Simulation summary

| crystal | space group | system | functional | remark | result |
|---|---|---|---|---|---|
| ScMnGe | I4/mmm | (001) face, 20.1 Å thick film | PBEsol | - | net magnetization 0.51 Bohr magnetons per atom |
| Mn3Fe2Co2 | R-3m | (11-20) face, 3.6 Å thick film | PBEsol | doubtful | mean nearest-neighbour (NN) spacing 2.347 Å; extent of the slab's atomic coordinates along the surface normal 2.708 Å; separation of the closest pair of atoms 2.248 Å |
| Ga2B3P5 | Imm2 | sulfur-on-phosphorus substitution (next to 1 B), 1-in-15 replacement | PBEsol | - | energy of substitution 0.23 eV |
| Nb4Co5Ni3 | Pm | - | r2SCAN | doubtful: it includes the strain energy of another functional's geometry | formation enthalpy -0.06 eV/atom |
| dicalcium manganate (Ca2MnO4) | - | thin (010)-oriented layer, approximately 14 Å thick, indexed in the unit cell of the ordered structure | LDA | - | net magnetization 0.43 Bohr magnetons per atom |
| Ru3Co3Ni2Al4 | P2/m | (100) face, 6.1 Å thick film | PBEsol | - | net magnetization 0.37 Bohr magnetons per atom |
| Hf2TiTe6 | R-3 | neutral copper at an interstitial site, 36-atom cell, chemical potentials of the pure elements | BEEF-vdW | doubtful: it includes the strain energy of another functional's geometry | E_f 0.47 eV |
| Rb2MnCu2Te4 | - | thin (110)-oriented layer, approximately 8 Å thick, indexed in the unit cell of the ordered structure | LDA | - | maximum local spin moment 3.559 Bohr magnetons |
| Nb6VPd | I4/mmm | Pt substituting for Pd, 1 in 4 | HSE06 | doubtful: it includes the strain energy of another functional's geometry | energy of substitution -1.13 eV |
| ScHfRuIr | Imm2 | - | PBEsol | - | volume 16.4 Å3/atom |
| AgCuAsO4 | I-4 | - | B3LYP | - | theoretical width of the largest electronic gap close to E_F 2.433 eV; theoretical occupied-unoccupied gap 2.433 eV; maximum local spin moment 0.718 Bohr magnetons |
| CaPtAs | I41md | silicon-on-arsenic substitution (site 1 of 3), doped with 16.7% silicon | r2SCAN | - | density of states within about 0.4 eV of the Fermi energy 0.395 states/eV per atom |
| SrTcO3 | C2/m | (100) surface, 12.2 Å film | r2SCAN+D3(BJ)-ATM | - | EA 2.96 eV |
| TiCu2Al4 | R3m | (11-20) face, 5.6 Å thick film | SG4 | doubtful: it includes the strain energy of another functional's geometry | surface energy γ 1.44 J/m^2 |
| RbICl | P-1 | barium-on-rubidium substitution, 1-in-10 replacement | PBEsol | - | cell spin magnetic moment 1 Bohr magnetons; maximum local spin moment 0.395 Bohr magnetons |
| SrPbCdO2Cl2 | Cm | bromine-on-chlorine substitution (next to 2 Cd and 2 Sr), 1-in-8 replacement | HSE06 | - | a 12.29 Å; cell length b 3.917 Å; cell parameter along the c axis 7.578 Å; average nearest-neighbor distance at the 4-coordinate dopant site 3.154 Å; volumetric strain based on volume per atom 1.190 % |